Calculated properties

At the transition-state theory on rev-vdW-DF2//r2SCAN+rVV10 level, the reaction MoO2Br* + H2 → MoHOBr(OH)* on TiN(111) covered by a full O layer sitting where the next N layer would be, one-third H-terminated, with the O-MoO<sub>2</sub>Br* formed by O-H* + MoO<sub>2</sub>Br<sub>2</sub> → O-MoO<sub>2</sub>Br* + HBr (0.93 nm² periodic slab, gas held at 10 Pa) (remark: not checked against measurements; a higher saddle may lie on the way; other bonds change too; the reference surface relaxed to a lower form) shows an Arrhenius parameter E<sub>a</sub> for the rate constant from the adsorbed state at 250 °C of 1.28 eV, a log10 of the surface reaction rate constant relative to the adsorbed state, k in s⁻¹, T = 250 °C of -2.9, a log10 of the reverse rate constant in s⁻¹ at 250 °C of 3.9 and a log10 of the forward turnover frequency in s⁻¹ at 250 °C, neglecting the reverse reaction of -9.9.
At the transition-state theory on rev-vdW-DF2//r2SCAN+rVV10 level, the reaction HfI4 → HfI3* + I* at a full inhibitor layer of bis(dimethylamino)dimethylsilane (bound by SiMe2(NMe2)2 → SiC4H12N* + C2H6N*; 1.3 per nm²) on bare W(110) (1.48 nm² cell, gas at 10 Pa) (remark: not checked against measurements; from a constrained structure, not a true saddle; the inhibitors move aside, over an unknown barrier; the rate leaves out the wait in a deeper state, so may be far too fast; the top may be a constrained point on the way into the layer; with estimated vibrations) shows a log10 of the net rate per site in s⁻¹ at 250 °C, ignoring competing reactions of -9.7 and a log10 of the net rate per site in s⁻¹ at 350 °C, ignoring competing reactions of -8.4.
According to transition-state theory on HSE06-D3(BJ)//r2SCAN+rVV10, the reaction [C6H6N]* + GaCl3 → Cl* + [C6H6N]GaCl2 at a full inhibitor layer of aniline (bound by aniline + OH* → C6H6N* + H2O; 4.2 per nm²), less one molecule per cell, on a-HfO<sub>2</sub> with a surface OH coverage of 6.7 per nm² (1.19 nm² periodic slab, gas held at 10 Pa) (remark: not checked against measurements; from a constrained structure, not a true saddle; one patch of a glass that a learned potential made; with estimated vibrations) has a log10 of the surface reaction rate constant relative to the adsorbed state, k in s⁻¹, T = 250 °C of 6.5.
According to transition-state theory on r2SCAN+rVV10, HfCl4 adsorbed on a full inhibitor layer of 3-hexyne (bound by hexyne + H* → C6H11*; 2.8 per nm²) on OH-covered Cu<sub>2</sub>O(100) (5.6 bridging OH per nm²), a model for native Cu oxide (supercell area of 1.43 nm²) (remark: not checked against measurements; it binds more strongly between the inhibitors; with estimated vibrations) has an Arrhenius desorption activation energy of the intact molecule at 250 °C of 1.52 eV, a log10 of the attempt frequency for molecular desorption in s⁻¹ at 250 °C of 18.2, a log10 of the rate constant for non-dissociative desorption in s⁻¹ at 250 °C of 3.5 and a log10 of the rate constant for non-dissociative desorption in s⁻¹ at 350 °C of 5.8.